First-principles data

InGaN2 (space group Pmc21), (010) surface, 5.8 Å film
functional: PW91
remark: doubtful: it includes the strain energy of another functional's geometry
γ$_{surf}$: 1.39 J m-2

AuAg (space group P$\bar{6}$m2, #187), (11$\bar{2}$0)-oriented surface, 7.2 Å thick layer
functional: SevenNet-0 (machine-learned potential)
γ$_{surf}$: 0.86 J m-2

trigonal Te, (10$\bar{1}$1)-oriented surface, 8.5 Å thick layer
functional: PET-OMat-S (machine-learned potential)
γ$_{surf}$: 0.25 J m-2

Hf2TiN3 (space group I4/mmm), (110) surface, 4.5 Å film
functional: PET-MAD-S 1.6 (machine-learned potential)
γ$_{surf}$: 1.54 J m-2

Al$_{2}$NP (space group P3m1, #156), (11$\bar{2}$0)-oriented surface, 7.0 Å thick layer
functional: DFT (r2SCAN)
remark: doubtful: it includes the strain energy of another functional's geometry
γ$_{surf}$: 0.47 J m-2

CsKPtCl$_{3}$Br$_{3}$ (space group R3m, #160), (11$\bar{2}$0)-oriented surface, 7.5 Å thick layer
functional: r²SCAN+D3(BJ)-ATM
remark: doubtful: it includes the strain energy of another functional's geometry
γ$_{surf}$: 0.15 J m-2

ordered TiGe$_{0.5}$Si$_{1.5}$ (space group P2/c, #13), (001)-oriented surface, 6.4 Å thick layer
functional: DFT (PBE)
remark: doubtful: it includes the strain energy of another functional's geometry
γ$_{surf}$: 1.74 J m-2

orthorhombic InS (space group Pnnm, #58), (010)-oriented surface, 10.7 Å thick layer
functional: DFT (LDA)
remark: doubtful: it includes the strain energy of another functional's geometry
γ$_{surf}$: 0.88 J m-2

NbIr3 (space group Pm-3m), (111) surface, 9.1 Å film
functional: RPBE
remark: doubtful: it includes the strain energy of another functional's geometry
γ$_{surf}$: 2.34 J m-2

GaAlSb2 (space group P-4m2), (100) surface, 15.2 Å film
functional: PBE+D3
remark: doubtful: it includes the strain energy of another functional's geometry
γ$_{surf}$: 0.67 J m-2

PtNiGeSi (space group Pmn2$_{1}$, #31), (100)-oriented surface, 7.0 Å thick layer
functional: DFT (PBEsol)
γ$_{surf}$: 1.65 J m-2

ordered Ga$_{0.6}$Al$_{0.4}$As (space group Imm2, #44), (100)-oriented surface, 6.1 Å thick layer
functional: DFT (LDA)
remark: doubtful: it includes the strain energy of another functional's geometry
γ$_{surf}$: 0.91 J m-2

L10 NiZn, (110)-oriented surface, 9.6 Å thick layer
functional: WC
remark: doubtful: it includes the strain energy of another functional's geometry
γ$_{surf}$: 1.91 J m-2

ordered Si$_{1.5}$Sn$_{0.5}$C (space group P3m1, #156), (11$\bar{2}$0)-oriented surface, 5.3 Å thick layer
functional: DFT (r2SCAN)
γ$_{surf}$: 0.90 J m-2

AlBN$_{2}$ (space group P3m1, #156), (11$\bar{2}$0)-oriented surface, 8.6 Å thick layer
functional: PW91
remark: doubtful: it includes the strain energy of another functional's geometry
γ$_{surf}$: 0.95 J m-2

ordered Mg$_{0.2}$Hg$_{0.8}$S (space group I$\bar{4}$m2, #119), (100)-oriented surface, 8.3 Å thick layer
functional: PBE+D3
remark: doubtful: it includes the strain energy of another functional's geometry
γ$_{surf}$: 0.54 J m-2

SrZrAg$_{2}$Ga$_{2}$ (space group Imm2, #44), (100)-oriented surface, 6.4 Å thick layer
functional: DFT (PBE)
γ$_{surf}$: 1.03 J m-2

ordered In$_{0.4}$Ga$_{0.6}$As (space group C2, #5), (100)-oriented surface, 4.6 Å thick layer
functional: MACE-MPA-0 (machine-learned potential)
γ$_{surf}$: 0.69 J m-2

Lu$_{2}$Pd$_{2}$In (space group P4/mbm, #127), (100)-oriented surface, 11.3 Å thick layer
functional: SCAN
remark: doubtful: it includes the strain energy of another functional's geometry
γ$_{surf}$: 1.43 J m-2

Tl$_{3}$Br$_{2}$I (space group P$\bar{6}$m2, #187), (11$\bar{2}$0)-oriented surface, 6.8 Å thick layer
functional: DFT (r2SCAN)
remark: doubtful: it includes the strain energy of another functional's geometry
γ$_{surf}$: 0.15 J m-2

Fe2PtNi (space group Pmmm), (110) surface, 8.6 Å film
functional: EAM (force field)
γ$_{surf}$: 2.13 J m-2

ZnO (space group F$\bar{4}$3m, #216), (110)-oriented surface, 11.3 Å thick layer
functional: DFT (r2SCAN)
γ$_{surf}$: 1.16 J m-2

β-Si$_{3}$N$_{4}$ (space group P6$_{3}$/m, #176), (0001)-oriented surface, 5.9 Å thick layer
functional: PW91
remark: doubtful: it includes the strain energy of another functional's geometry
γ$_{surf}$: 2.58 J m-2
experiment: Si3N4 (phase not stated): mean surface energy = 1.8 J/m² (clean powder surface)

Ti$_{2}$MoSi$_{6}$ (space group C222, #21), (001)-oriented surface, 6.5 Å thick layer
functional: DFT (LDA)
remark: doubtful: it includes the strain energy of another functional's geometry
γ$_{surf}$: 2.29 J m-2